Computed values

Calculations on PbMgO(TeO$_3$) [Pnma, #62] with r2SCAN+rVV10 yield a crystal density of 6.43 g/cm3 and a cohesive energy of 4.41 eV atom⁻¹.

With r2SCAN+rVV10, we obtain for tungsten trioxide [I4mm, #107] a crystal density of 6.07 g/cm3, an E$_{hull}$ (compound itself excluded from the hull) of 162 meV per atom and a cohesive energy of 6.41 eV atom⁻¹. Measurements on WO3 (P21/c) find a density of 7.16 g/cm³ (crystalline, approximate) and a cohesive energy of 2439.8 kJ/mol (atomisation enthalpy at 298 K).

Calculations on YTiSi [P4/nmm, #129] with r²SCAN yield a crystal density of 4.41 g/cm3, an E$_{hull}$ (compound itself excluded from the hull) of -34 meV per atom, a cohesive energy of 5.23 eV atom⁻¹ and a DOS at the Fermi level of 0.40 per eV per atom.

With PBE, we obtain for YTe$_7$ [Pm$\bar{3}$m, #221] a crystal density of 6.19 g/cm3, an E$_{hull}$ (compound itself excluded from the hull) of 205 meV per atom, a cohesive energy of 2.90 eV atom⁻¹ and a DOS at the Fermi level of 0.66 per eV per atom.